wurtzite AlN with Mg on 4.17% of the cation sites and Ta on 2.08% of the cation sites, stress-free, one quasi-random Al45Mg2TaN48 cell, single domain by DFT-HSE06 (remark: not checked against measurements) -> stiffness coefficient C11 388 GPa, stiffness coefficient C12 139 GPa, stiffness coefficient C13 112 GPa, stiffness coefficient C33 350 GPa, stiffness coefficient C44 117 GPa
wurtzite AlN alloyed with Mg and Ta at 8.33% and 4.17% of the cation sites, respectively, zero stress, one Al₄₂Mg₄Ta₂N₄₈ special quasirandom structure (SQS), single-domain by DFT-r2SCAN (remark: not checked against measurements) -> stiffness coefficient C11 370 GPa, stiffness coefficient C12 134 GPa, stiffness coefficient C13 110 GPa, stiffness coefficient C33 327 GPa, stiffness coefficient C44 113 GPa
wurtzite GaN with Mg on 25% of the cation sites and Nb on 12.5% of the cation sites, stress-free, one quasi-random Ga30Mg12Nb6N48 cell, single domain by DFT-r2SCAN (remark: not checked against measurements) -> stiffness coefficient C11 280 GPa, stiffness coefficient C12 120 GPa, stiffness coefficient C13 99 GPa, stiffness coefficient C33 258 GPa, stiffness coefficient C44 76 GPa
wurtzite GaN alloyed with Ca and Si at 25% and 25% of the cation sites, respectively, zero stress, one Ga₂₄Ca₁₂Si₁₂N₄₈ special quasirandom structure (SQS), single-domain by DFT-r2SCAN (remark: not checked against measurements) -> stiffness coefficient C11 241 GPa, stiffness coefficient C12 117 GPa, stiffness coefficient C13 102 GPa, stiffness coefficient C33 255 GPa, stiffness coefficient C44 76 GPa
polar orthorhombic (Pca21) ZrO₂ with Al on 6.25% of the cation sites and Ta on 6.25% of the cation sites, (001) thin film under -2% epitaxial strain, equal biaxial, one Zr₂₈Al₂Ta₂O₆₄ SQS supercell, single-domain, Cartesian 1 along the longest lattice vector of the polar cell, 3 along +P with fluorite as the zero of polarization by DFT (LDA) (remark: not checked against measurements) -> stiffness coefficient C11 441 GPa, stiffness coefficient C22 393 GPa, stiffness coefficient C33 412 GPa, stiffness coefficient C23 153 GPa, stiffness coefficient C13 142 GPa, stiffness coefficient C12 199 GPa
wurtzite AlN alloyed with Y at 25% of cation sites, where Y-containing and Y-free basal cation planes alternate, Al₃₆Y₁₂N₄₈ supercell, cell relaxed to zero stress, no domain walls by DFT-PBEsol (remark: not checked against measurements) -> stiffness coefficient C11 265 GPa, stiffness coefficient C12 121 GPa, stiffness coefficient C13 115 GPa, stiffness coefficient C33 254 GPa, stiffness coefficient C44 63 GPa
strontium-doped ZrO₂ in the polar Pca2_1 phase, Sr on 3.12% of cation sites with compensating V_O on 1.56% of O sites, (111) thin film under +1% epitaxial strain, equal biaxial, one Zr₃₁SrO₆₃ SQS supercell, single-domain, Cartesian 1 along the longest lattice vector of the polar cell, 3 along +P with fluorite as the zero of polarization by DFT-r2SCAN (remark: not checked against measurements) -> stiffness coefficient C11 303 GPa, stiffness coefficient C22 356 GPa, stiffness coefficient C33 359 GPa, stiffness coefficient C23 115 GPa, stiffness coefficient C13 88 GPa, stiffness coefficient C12 113 GPa
polar orthorhombic (Pca21) ZrO2 with N on 3.12% of the anion sites and compensating vacancies on 1.56% of the O sites, (111) film at +2% biaxial strain, Zr32O61N2 cell, single domain, axis 1 the long one and 3 along the polarization as counted from fluorite by DFT-PBEsol (remark: not checked against measurements) -> stiffness coefficient C11 302 GPa, stiffness coefficient C22 357 GPa, stiffness coefficient C33 363 GPa, stiffness coefficient C23 117 GPa, stiffness coefficient C13 89 GPa, stiffness coefficient C12 111 GPa
magnesium-doped wurtzite ZnO (50% of cation sites), (0001) film, equibiaxial strain +1%, one SQS realization (Zn₂₄Mg₂₄O₄₈), single polarization domain by DFT-r2SCAN (remark: not checked against measurements) -> stiffness coefficient C11 201 GPa, stiffness coefficient C12 111 GPa, stiffness coefficient C13 102 GPa, stiffness coefficient C33 158 GPa, stiffness coefficient C44 51 GPa
polar orthorhombic (Pca21) Hf0.5Zr0.5O2 with Y on 6.25% of the cation sites, Ge on 3.12% of the cation sites and compensating vacancies on 1.56% of the O sites, stress-free, one quasi-random Zr15Hf14Y2GeO63 cell, single domain, axis 1 the long one and 3 along the polarization as counted from fluorite by DFT-HSE06 (remark: not checked against measurements) -> stiffness coefficient C11 318 GPa, stiffness coefficient C22 390 GPa, stiffness coefficient C33 392 GPa, stiffness coefficient C23 127 GPa, stiffness coefficient C13 100 GPa, stiffness coefficient C12 126 GPa
polar orthorhombic (Pca21) HfO2 with Gd on 6.25% of the cation sites and compensating vacancies on 1.56% of the O sites, (001) film at +3% biaxial strain, one quasi-random Hf30Gd2O63 cell, single domain, axis 1 the long one and 3 along the polarization as counted from fluorite by DFT (LDA) (remark: not checked against measurements) -> stiffness coefficient C11 224 GPa, stiffness coefficient C22 349 GPa, stiffness coefficient C33 329 GPa, stiffness coefficient C23 104 GPa, stiffness coefficient C13 70 GPa, stiffness coefficient C12 60 GPa
wurtzite AlN alloyed with Zn and Zr at 8.33% and 8.33% of the cation sites, respectively, (0001) film, equibiaxial strain -2%, one SQS realization (Al₄₀Zn₄Zr₄N₄₈), single polarization domain by DFT (LDA) (remark: not checked against measurements) -> stiffness coefficient C11 377 GPa, stiffness coefficient C12 172 GPa, stiffness coefficient C13 128 GPa, stiffness coefficient C33 364 GPa, stiffness coefficient C44 88 GPa
wurtzite AlN alloyed with Zn and Ge at 16.7% and 16.7% of the cation sites, respectively, zero stress, one Al₃₂Zn₈Ge₈N₄₈ special quasirandom structure (SQS), single-domain by DFT (LDA) (remark: not checked against measurements) -> stiffness coefficient C11 365 GPa, stiffness coefficient C12 137 GPa, stiffness coefficient C13 107 GPa, stiffness coefficient C33 376 GPa, stiffness coefficient C44 99 GPa
wurtzite GaN with Nd on 16.7% of the cation sites, stress-free, one quasi-random Ga40Nd8N48 cell, single domain by DFT-PBEsol (remark: not checked against measurements) -> stiffness coefficient C11 259 GPa, stiffness coefficient C12 121 GPa, stiffness coefficient C13 104 GPa, stiffness coefficient C33 272 GPa, stiffness coefficient C44 66 GPa
polar orthorhombic (Pca21) Hf0.5Zr0.5O2 with Ge on 6.25% of the cation sites, (001) film at +1% biaxial strain, one quasi-random Hf15Zr15Ge2O64 cell, single domain, axis 1 the long one and 3 along the polarization as counted from fluorite by DFT-PBEsol (remark: not checked against measurements) -> stiffness coefficient C11 254 GPa, stiffness coefficient C22 358 GPa, stiffness coefficient C33 357 GPa, stiffness coefficient C23 124 GPa, stiffness coefficient C13 80 GPa, stiffness coefficient C12 92 GPa
polar Pca21 ZrO₂ containing 12.5 Y atoms per 100 cation sites and 3.12 compensating vacancies per 100 O sites (dopants successively filling adjacent cation sheets normal to [001]), fully relaxed (zero stress), Zr₂₈Y₄O₆₂ supercell, single ferroelectric domain, Voigt axes 1 ∥ long lattice vector and 3 ∥ P counted from fluorite by DFT-PBEsol (remark: not checked against measurements; the polar phase is strongly distorted) -> stiffness coefficient C11 310 GPa, stiffness coefficient C22 393 GPa, stiffness coefficient C33 387 GPa, stiffness coefficient C23 132 GPa, stiffness coefficient C13 97 GPa, stiffness coefficient C12 127 GPa
magnesium-doped ZrO₂ in the polar Pca2_1 phase, Mg on 6.25% of cation sites with compensating V_O on 3.12% of O sites, (001) thin film under +2% epitaxial strain, equal biaxial, one Zr₃₀Mg₂O₆₂ SQS supercell, single-domain, Cartesian 1 along the longest lattice vector of the polar cell, 3 along +P with fluorite as the zero of polarization by r2SCAN+rVV10 (remark: not checked against measurements) -> stiffness coefficient C11 234 GPa, stiffness coefficient C22 338 GPa, stiffness coefficient C33 347 GPa, stiffness coefficient C23 109 GPa, stiffness coefficient C13 71 GPa, stiffness coefficient C12 68 GPa
boron-doped wurtzite AlN (16.7% of cation sites), (0001) film, equibiaxial strain 0%, one SQS realization (Al₄₀B₈N₄₈), single polarization domain by DFT-PBEsol (remark: not checked against measurements) -> stiffness coefficient C11 411 GPa, stiffness coefficient C12 144 GPa, stiffness coefficient C13 118 GPa, stiffness coefficient C33 380 GPa, stiffness coefficient C44 123 GPa
wurtzite GaN alloyed with Mg and Zr at 25% and 25% of the cation sites, respectively, zero stress, one Ga₂₄Mg₁₂Zr₁₂N₄₈ special quasirandom structure (SQS), single-domain by DFT-PBEsol (remark: not checked against measurements) -> stiffness coefficient C11 239 GPa, stiffness coefficient C12 124 GPa, stiffness coefficient C13 111 GPa, stiffness coefficient C33 157 GPa, stiffness coefficient C44 69 GPa
wurtzite GaN alloyed with Zn and Si at 16.7% and 16.7% of the cation sites, respectively, (0001) film, equibiaxial strain +2%, one SQS realization (Ga₃₂Zn₈Si₈N₄₈), single polarization domain by DFT-r2SCAN (remark: not checked against measurements) -> stiffness coefficient C11 315 GPa, stiffness coefficient C12 100 GPa, stiffness coefficient C13 90 GPa, stiffness coefficient C33 351 GPa, stiffness coefficient C44 98 GPa
wurtzite AlN with Sc on 37.5% of the cation sites, stress-free, one quasi-random Al30Sc18N48 cell, single domain by DFT (LDA) -> stiffness coefficient C11 304 GPa, stiffness coefficient C12 160 GPa, stiffness coefficient C13 145 GPa, stiffness coefficient C33 166 GPa, stiffness coefficient C44 102 GPa
wurtzite Al₀.₆₇Sc₀.₃₃N doped with Ge (12.5% of cation sites), charge-compensated by cation vacancies (4.17% of cation sites), zero stress, one Al₂₄Sc₁₆Ge₆N₄₈ special quasirandom structure (SQS), single-domain by DFT-PBEsol (remark: not checked against measurements) -> stiffness coefficient C11 260 GPa, stiffness coefficient C12 130 GPa, stiffness coefficient C13 108 GPa, stiffness coefficient C33 186 GPa, stiffness coefficient C44 85 GPa
yttrium-doped wurtzite Al₀.₇₅Sc₀.₂₅N (8.33% of cation sites), (0001) film, equibiaxial strain +1%, one SQS realization (Al₃₂Sc₁₂Y₄N₄₈), single polarization domain by r2SCAN+rVV10 (remark: not checked against measurements) -> stiffness coefficient C11 284 GPa, stiffness coefficient C12 142 GPa, stiffness coefficient C13 127 GPa, stiffness coefficient C33 206 GPa, stiffness coefficient C44 103 GPa
wurtzite AlN alloyed with Mg at 8.33% of the metal sites and O at 8.33% of the non-metal sites, zero stress, one Al₄₄Mg₄N₄₄O₄ special quasirandom structure (SQS), single-domain by DFT (LDA) (remark: not checked against measurements) -> stiffness coefficient C11 370 GPa, stiffness coefficient C12 140 GPa, stiffness coefficient C13 113 GPa, stiffness coefficient C33 334 GPa, stiffness coefficient C44 108 GPa